Computed values

compound  space group  case  functional  remark  result
MnCo2In3  P4/mmm  -  PBEsol  -  single-crystal elastic constant C13 107.2 GPa; single-crystal elastic constant C33 141.8 GPa; single-crystal elastic constant C44 86.17 GPa; largest local spin magnetic moment μ_spin 3.085 Bohr magnetons; Hill-averaged Poisson ratio 0.304; longitudinal acoustic velocity (polycrystalline average) 4.534 km s⁻¹
Pt5Ag  P4/mmm  +1.6% biaxial strain in the (100) plane, other dimensions held  r2SCAN  -  ⟨dNN⟩ 2.781 Å; minimum first-shell coordination distance d_min of Pt 2.781 Å; longest center-to-vertex distance in the Pt coordination polyhedron 2.938 Å
intermetallic BaCaAl2Bi4  Imma  -  PET-OMAD-S (machine-learned potential)  -  bulk elastic modulus 33 GPa
WMn4  I4/m  -  MACE-MPA-0 (machine-learned potential)  doubtful: it relaxed to a cell whose proportions differ from the given one's by over 8%  bulk elastic modulus 137 GPa
Ta3V7FeAl  P3m1  -  SOGGA  -  formation energy from the elements -0.1 eV atom⁻¹
beta-chromium phosphate  -  spins antiparallel between neighbouring (001) planes  optB88-vdW  -  total magnetic moment per atom 0.0 μB per atom
C8H8O2Te2  P-1  under 6 GPa  LDA  -  calculated band gap 0.0 eV
CaGe2O5  P-1  +3% biaxial strain in the (010) plane  LC-ωPBE  -  calculated minimum direct band gap 9.790 eV
orthorhombic tantalum(V) nitride  -  uniaxial strain ε = -1.5% along [001]  r2SCAN  -  longest center-to-vertex distance in the N coordination polyhedron 2.266 Å; mean transverse strain ε_trans 0.370 %
GeH4 (germane)  I-43m  under 1 GPa  r2SCAN+D3(BJ)  -  calculated minimum direct band gap 6.873 eV
Zn3HgS3Te  R3m  -1.6% (0001) biaxial strain  r2SCAN  -  mean atomic volume 23 Å³ per atom
tantalum chromium tungsten carbide Ta3CrW2C3  P3m1  -  BEEF-vdW  -  mean atomic volume 13 Å³ per atom
Y4Sb3Bi  Pmmm  -  r2SCAN  -  density of states within about 0.4 eV of the Fermi energy 0.111 states/eV per atom; energy relative to the I4/mmm ordering -0.483 meV per atom
InSbSSe2  P3m1  uniaxial strain ε = +0.5% along [11-20]  r2SCAN+D3(BJ)  -  mean transverse strain ε_trans -0.165 %
platinum cobalt silicide Pt6Co5Si  Cmmm  -  PET-OMat-S (machine-learned potential)  -  formation energy from the elements -0.2 eV atom⁻¹
aluminum tungsten oxide Al2WO6  P-31m  -  PBEsol  -  CBM effective mass 1.51 mₑ
intermetallic Zr2CrHf2Mn  Cmcm  -  PBEsol  -  density of states within about 0.4 eV of the Fermi energy 1.138 states/eV per atom
B2 AlIr  -  -  revTPSS  -  density of states within about 0.2 eV of the Fermi energy 0.282 states/eV per atom; Fermi-surface average of vF 4.376 10⁵ m/s
Al2TeSe  P-6m2  -  rev-vdW-DF2  -  calculated band gap 1.0 eV
CuPN2  I-42d  -  M06-HF  -  calculated minimum direct band gap 11.07 eV
Cs2InBiI6  R3  -  PET-MAD-S 1.6 (machine-learned potential)  doubtful  formation energy from the elements -1.2 eV atom⁻¹
tantalum niobium nitride TaNb4N5  R-3m  under 6 GPa  PBEsol  -  density of states within about 0.2 eV of the Fermi energy 0.448 states/eV per atom
intermetallic HfZr2Zn3  I4/mmm  -  PBEsol  -  formation energy from the elements -0.3 eV atom⁻¹
Sn3GeO8  Pmmm  +1% (010) biaxial strain  rigid-ion Morse (force field)  -  energy relative to the unstrained structure 3.393 meV per atom; average in-plane stress (σxx + σyy)/2 (tensile > 0) 4.728 GPa
cobalt hafnium zirconium sulfide Co2HfZr2S8  C2/m  lattice fixed to that of Mn2HfZr2S8  PBEsol  -  calculated band gap 0.0 eV
Zn3STe2  P1  -  PBEsol  doubtful  mh* (harmonic average over directions) 0.427 mₑ
aluminum zirconium titanium oxide Al4ZrTiO10  Amm2  -  r2SCAN  -  lattice parameter a 9.987 Å; lattice parameter b 3.609 Å; c-axis lattice parameter 9.448 Å; mass per unit volume 3.970 g/cm³; ⟨dNN⟩ 1.866 Å
HfSnSe4  P-3m1  +2% biaxial strain in the (0001) plane  optB88-vdW  -  frequency of the lowest Γ-point optical mode (negative values denote imaginary frequencies) 17.23 cm^-1
Al2In4N3As3  P3m1  -  MACE-MPA-0 (machine-learned potential)  -  isotropic shear modulus μ (Hill approximation) 26.89 GPa; Young's modulus (Voigt–Reuss–Hill average) 72.81 GPa; single-crystal elastic constant C11 109.8 GPa; single-crystal elastic constant C12 65.12 GPa; single-crystal elastic constant C13 65.65 GPa; single-crystal elastic constant C33 141.3 GPa
ruthenium silicide Ru11Si5  Pm-3m  lattice fixed to that of Fe11Si5  r2SCAN  -  ⟨dNN⟩ 2.353 Å; average of the 8 shortest interatomic distances from the Ru site 2.406 Å
BiKSTe  R3m  -  r2SCAN  without LO-TO splitting  highest Γ-point phonon frequency 207 cm^-1
indium bismuth tantalum oxide InBiTa2O8  I-4  -  mBJ  -  mh* (harmonic average over directions) 1.661 mₑ